clean (10-10) surface of GaN, Cl atom (bonded to Al, and to Ga of the surface) of intact adsorbed AlMe2Cl, coverage 1.01 per nm²
functional: r²SCAN+rVV10
remark: at best metastable, as a reacted form is lower
d(Cl–Al): 2.40 Å
Cl–Ga(surf) bond length: 2.31 Å
height along the surface normal, measured from the adsorbate-free slab's topmost heavy atom: 2.3 Å